{"compound": "trigonal CsNO₂", "space_group": "No. 152", "method": "r²SCAN", "effective mass of electrons in the (001) plane [m_0]": 6.0, "effective electron mass in the c direction [m_0]": 12}
{"compound": "MnP3O9", "space_group": "Cc", "method": "r2SCAN+U", "electron effective mass m_e* at 13° from the (001) normal [m_0]": 18}
{"compound": "RbCr2Cl6", "space_group": "P-31m", "method": "r2SCAN+U+rVV10", "effective mass of electrons in the (001) plane [m_0]": 9.4, "effective electron mass in the c direction [m_0]": 33}
{"compound": "monoclinic SnTc(PO₄)₂", "space_group": "No. 12", "method": "r²SCAN", "effective electron mass in the c direction [m_0]": 3.2, "effective electron mass in the b direction [m_0]": 5.2, "electron effective mass along [100] [m_0]": 12}
{"compound": "rhombohedral Cd₄Te₃Se", "space_group": "No. 160", "method": "r2SCAN+rVV10", "effective mass of electrons in the (001) plane [m_0]": 0.11, "effective electron mass in the c direction [m_0]": 0.11}
{"compound": "orthorhombic LiRhGeO₄", "space_group": "No. 74", "method": "r²SCAN", "effective electron mass in the c direction [m_0]": 0.68, "electron effective mass along [100] [m_0]": 0.90, "effective electron mass in the b direction [m_0]": 1.0}
{"compound": "triclinic Tl₃MnSb₂S₆", "space_group": "No. 2", "method": "r²SCAN", "effective electron mass at 20° to the [011] direction [m_0]": 0.57, "m_e* at 3° from the (100) plane normal [m_0]": 2.2, "effective electron mass at 13° to the [011̄] direction [m_0]": 5.1}
{"compound": "monoclinic potassium cerium actinium selenide (K₃Ce₂AcSe₆)", "space_group": "No. 12", "method": "r2SCAN+rVV10", "electron effective mass along [100] [m_0]": 18, "effective electron mass in the b direction [m_0]": 18}
{"compound": "monoclinic C₁₁H₉N₅O", "space_group": "No. 4", "method": "r2SCAN+rVV10", "electron effective mass along [100] [m_0]": 1.7, "effective electron mass in the b direction [m_0]": 3.8, "electron effective mass perpendicular to the ab plane [m_0]": 10}
{"compound": "monoclinic cobalt indium titanium sulfide (CoInTiS₃)", "space_group": "No. 11", "method": "r²SCAN", "effective electron mass in the b direction [m_0]": 0.90, "electron effective mass along [101] [m_0]": 2.7, "effective electron mass at 15° to the [101̄] direction [m_0]": 10}
{"compound": "monoclinic MgIBr", "space_group": "No. 12", "method": "r2SCAN+rVV10", "m_e* at 3° from the (100) plane normal [m_0]": 0.39, "effective mass of electrons in the plane perpendicular to that direction [m_0]": 0.28}
{"compound": "triclinic C₂₆H₃₆N₂O₄", "space_group": "No. 2", "method": "r2SCAN+rVV10", "effective electron mass at 15° to the [011̄] direction [m_0]": 10, "effective electron mass at 8° to the a direction [m_0]": 45, "effective electron mass at 26° to the [011] direction [m_0]": 48}
{"compound": "triclinic C₁₈H₁₂MnN₂O₄", "space_group": "No. 2", "method": "r2SCAN+rVV10", "effective electron mass at 4° to the [101] direction [m_0]": 2.9, "effective electron mass at 19° to the [111̄] direction [m_0]": 42}
{"compound": "orthorhombic Li₂CdSiO₄", "space_group": "No. 62", "method": "r²SCAN", "effective electron mass in the b direction [m_0]": 0.38, "effective electron mass in the c direction [m_0]": 0.47, "electron effective mass along [100] [m_0]": 0.51}
{"compound": "tetragonal AgAlGeO₄", "space_group": "No. 82", "method": "r²SCAN", "effective mass of electrons in the (001) plane [m_0]": 0.41, "effective electron mass in the c direction [m_0]": 0.42}
{"compound": "monoclinic Gd₄ZrO₄Se₄", "space_group": "No. 12", "method": "r²SCAN", "effective electron mass in the b direction [m_0]": 0.23, "effective electron mass at 7° to the a direction [m_0]": 1.2, "electron effective mass m_e* at 7° from the (001) normal [m_0]": 11}